First-principles data

BaMn2CmO5 (P4/mmm); r²SCAN+U; heat of formation: -2.75 eV atom⁻¹
Y4SbAsS2 (P2/m); r2SCAN; heat of formation: -1.91 eV atom⁻¹
AlMg4Sr5 (P4/mmm); r2SCAN; heat of formation: -0.06 eV atom⁻¹
Ba7Sn3N2 (Cmmm); r2SCAN; heat of formation: -0.74 eV atom⁻¹
SnCrRh2 (P4/mmm); r2SCAN; heat of formation: -0.34 eV atom⁻¹
Sn2GaPd4Ca (R-3m); r2SCAN; heat of formation: -0.61 eV atom⁻¹
Ca6CeTe8 (Fm-3m); r²SCAN+rVV10; heat of formation: -1.78 eV atom⁻¹
Tl2FeF5 (P4/mmm); r²SCAN+U; heat of formation: -2.31 eV atom⁻¹
C7H7ClN2 (P-1); r²SCAN+rVV10; heat of formation: -0.11 eV atom⁻¹
Li5InCl8 (F-43m); r2SCAN; heat of formation: -1.83 eV atom⁻¹
K3NaMg2Pb2 (Pm); r2SCAN; heat of formation: -0.21 eV atom⁻¹
Al2GeSe4 (Cccm); r2SCAN; heat of formation: -0.67 eV atom⁻¹
Bi2CrO6 (P42/mnm); r2SCAN; heat of formation: -1.35 eV atom⁻¹
VPbNa2Br6 (R3); r²SCAN+U+rVV10; heat of formation: -1.35 eV atom⁻¹
MgZr(PO4)2·4H2O (P-1); r2SCAN; heat of formation: -2.01 eV atom⁻¹
GaCoNb6 (Pm-3); r2SCAN; heat of formation: -0.13 eV atom⁻¹